First-principles data

crystal & space group & system & method & volume per atom [Å³ per atom] \\
\hline
trigonal C2 Nb1 Si1 & P3m1 & P3m1 ordered phase, 25% dissimilar pairs & PET-OMAD-S (machine-learned potential) & 12.2 \\